First-principles data

## Zr4Al2CN (P-3m1), -4.5% uniaxial strain along [11-20]
DFT-PBEsol results
lattice constant a: 3.243 Å
lattice constant c: 14.57 Å
density: 5.720 g/cm³
mean distance to the nearest neighbour: 2.417 Å
shortest distance from Al to its first shell of neighbours: 2.976 Å
longest distance from Al to its first shell of neighbours: 3.243 Å

## TlKPb₂I₆ (P4/mmm, No. 123)
DFT-PBEsol results
lattice constant a: 6.201 Å
lattice constant c: 12.47 Å
density: 4.915 g/cm³
mean distance to the nearest neighbour: 3.342 Å

## Li₅TaO₅ (C2/m, No. 12), under uniaxial strain of +0.75% in the [100] direction
DFT-PBE results
lattice constant a: 9.894 Å
lattice constant b: 4.011 Å
lattice constant c: 5.846 Å
density: 4.471 g/cm³
mean distance to the nearest neighbour: 1.978 Å
shortest distance from O to its first shell of neighbours: 1.959 Å

## Ga2NP (R3m)
DFT-PBE results
lattice constant a: 3.563 Å
lattice constant c: 35.20 Å
density: 4.749 g/cm³
mean distance to the nearest neighbour: 2.103 Å

## GaVGe₂ (P6₃mc, No. 186)
DFT-PBE results
lattice constant a: 3.992 Å
lattice constant c: 10.76 Å
density: 5.946 g/cm³
mean distance to the nearest neighbour: 2.541 Å

## BaSrHf2O6 (P4/mmm), +1.2% uniaxial strain along [110]
DFT-PBEsol results
lattice constant a: 5.851 Å
lattice constant c: 4.123 Å
density: 7.977 g/cm³
mean distance to the nearest neighbour: 2.213 Å
shortest distance from Sr to its first shell of neighbours: 2.768 Å
longest distance from Sr to its first shell of neighbours: 3.048 Å

## Sc₂GaAlN₄ (P3m1, No. 156)
DFT-PBEsol results
lattice constant a: 3.318 Å
lattice constant c: 10.48 Å
density: 4.034 g/cm³
mean distance to the nearest neighbour: 1.975 Å
shortest distance from Ga to its first shell of neighbours: 1.970 Å
longest distance from Ga to its first shell of neighbours: 1.998 Å

## HgZn₃Se₂Te₂ (Pmm2, No. 25), ε_biax = +0.5% in the (001) plane
DFT-r2SCAN results
lattice constant a: 4.256 Å
lattice constant b: 4.275 Å
lattice constant c: 12.00 Å
density: 6.161 g/cm³
mean distance to the nearest neighbour: 2.558 Å
shortest distance from Hg to its first shell of neighbours: 2.684 Å

## Ta₅NbN₆ (Cm, No. 8), ε_biax = +0.5% in the (010) plane
DFT-r2SCAN results
lattice constant a: 10.48 Å
lattice constant b: 5.810 Å
lattice constant c: 5.241 Å
density: 13.00 g/cm³
mean distance to the nearest neighbour: 2.089 Å
shortest distance from Ta to its first shell of neighbours: 2.047 Å

## Al3B5N8 (Pm)
PBE+D3(BJ) results
lattice constant a: 4.719 Å
lattice constant b: 2.669 Å
lattice constant c: 12.34 Å
density: 2.640 g/cm³
mean distance to the nearest neighbour: 1.528 Å
β of the conventional cell: 90.68 °

## Fe₂PBr (R3̄m, No. 166)
DFT-PBEsol results
lattice constant a: 3.411 Å
lattice constant c: 17.18 Å
density: 6.404 g/cm³
mean distance to the nearest neighbour: 2.322 Å
shortest distance from Br to its first shell of neighbours: 2.769 Å
longest distance from Br to its first shell of neighbours: 2.769 Å

## rock-salt InAs (Fm-3m)
DFT-r2SCAN results
lattice constant a: 5.688 Å
density: 6.849 g/cm³
mean distance to the nearest neighbour: 2.844 Å
shortest distance from In to its first shell of neighbours: 2.844 Å
longest distance from In to its first shell of neighbours: 2.844 Å
measured: InAs (F-43m): density 5.672 g/cm³ (single crystal, 293 K)